DFT results

PtSe3TeZr (P3m1), neutral missing Se atom (VSe) (site 2 of 3), 24-atom simulation cell, with respect to the elemental phases
functional: rev-vdW-DF2
E_f: 1.87 eV

NbSi6Ta2 (C222), (001) surface plane, d_slab = 19.7 Å
functional: PBEsol
WF: 4.25 eV